Compound  Space group  System  Theory  Result
ordered Cd0.125Hg0.375Mg0.5S0.25Se0.75  Cm  -2% uniaxial strain along [010]  PBEsol+D3(BJ)  electron band mass 0.09 m_e
HfTi2Zn3  P4/mmm  -  GGA-PBEsol  volume per atom 15.7 Å^3/atom